formula; case; theory; remark; core-level Ru 3d5/2 binding energy (from the Fermi level, calibrated to one measured line) [eV]; core-level Ru 3d5/2 binding-energy shift (relative to the substrate's own line) [eV]; initial-state part of the Ru 3d5/2 shift (relative to the substrate's own line) [eV]; final-state (screening) part of the Ru 3d5/2 shift (relative to the substrate's own line) [eV]
bare Ru(0001); "surface Ru atom (bonded to 9 Ru, and to N of the adsorbate; 0.2 Å above the adsorbate-free surface's top heavy atom; one of 3 alike) beside intact adsorbed HfCp(NMe2)3, coverage 0.99 per nm²"; r2SCAN ΔSCF on r2SCAN+rVV10 geometries; its lab check passed, but had no case like this; 279.80; -0.19; -0.19; 0.00